Calculations on Ir7Nb5 (space group Pmm2, orthorhombic) (uniaxial [010] strain of +1.2%) with r2SCAN yield a longest distance from Ir to its first shell of neighbours of 2.956 Å and a mean transverse strain of -0.334 %.
With r2SCAN, we obtain for IrCoNb2 (space group Pmn21, orthorhombic) ((010) in-plane biaxial strain of -4.5%) a longest distance from Ir to its first shell of neighbours of 4.019 Å and a strain normal to the (010) plane of 10.95 %.